formula & space group & system & method & remark & surface energy [J/m2] \\
\hline
Ca17CuMo5ReO36 & #1 & (001) slab & r2SCAN & may be polar & 1.04 \\
Ta6Ga2Ge9As & #5 & (110) slab & LDA & - & 1.84 \\
Lu12Zr11PO41N & #8 & (310) slab & r2SCAN & - & 1.29 \\
PbAs2O6 & #162 & (0001) slab, another termination & r2SCAN & may be polar & 1.79 \\
Ca3RuO & #221 & (310) slab & r2SCAN & - & 0.90 \\
Th2C & P-3m1 & (0001) surface & r2SCAN & - & 0.72 \\
Ag2HgGeSe3S & #8 & (110) slab & r2SCAN+rVV10 & - & 0.40 \\
Hf2Sb & #58 & (210) slab & r2SCAN & - & 1.63 \\
Mo5Al13 & #12 & (001) slab & r2SCAN & - & 2.09 \\
Co2OsGe2As4 & P21/c & (30-2) surface, no spin & r2SCAN & - & 1.26 \\
DyScS3 & Pnma & (121) surface, another cut & r2SCAN+rVV10 & - & 0.99 \\
Cd2Be3Se4S & #1 & (2-10) slab & r2SCAN+rVV10 & - & 0.54 \\
NbIrSi & F-43m & (311) surface & r2SCAN & may be polar & 2.80 \\
Y3CuSnS7 & P63 & (11-22) surface & r2SCAN & may be polar & 0.73 \\
chalcopyrite CdSiAs2 & #122 & (101) slab & r2SCAN+rVV10 & - & 0.90 \\
Rh4Pd2Pt & #166 & (0001) slab & r2SCAN & - & 1.50 \\
SrLa2Sb5Se4S8 & P1 & (101) surface & r2SCAN & - & 0.26 \\
Ta5CN4 & #187 & (20-21) slab & r2SCAN & - & 3.03 \\
Mn3NiSb3 & Pnma & (012) surface & r2SCAN & perhaps lowered by a distortion & 0.67 \\
HfTa2C & R-3m & (10-17) surface & r2SCAN & - & 2.48 \\
Co2O3 & #12 & (20-1) slab & r2SCAN+U & - & 1.03 \\
Fe3Pd & #225 & (331) slab & r2SCAN & - & 2.13 \\
Pt5Ga3 & Cmmm & (310) surface & r2SCAN & - & 1.35 \\
K4PtO5 & #5 & (11-1) slab & r2SCAN & perhaps lowered by a distortion & 0.32 \\